Simulation summary

compound & symmetry & system & theory & defect formation enthalpy ΔH$_f$ [eV] \\
\hline
ordered NbAs$_{0.25}$P$_{0.75}$ & Pmm2, no. 25 & neutral V$_{Nb}$ (site 1 of 4), 32-atom simulation cell, with respect to the elemental phases & r2SCAN & 4.8 \\
M'-type YTaO$_4$ & - & neutral V$_{O}$ (3-fold site), 24-atom simulation cell, with respect to the elemental phases & SevenNet-0 (machine-learned potential) & 6.9 \\